Computed values

gaseous WOCl4(py)⁺, doublet, cation of: tetrachlorooxo(pyridine)tungsten | ωB97X-D3(BJ) | net Hirshfeld spin population at the O site: 0.00 | minimum Cl atomic spin population (Hirshfeld): 0.00 | maximum Hirshfeld spin population on a single Cl atom: 0.61 | py Hirshfeld spin population: 0.00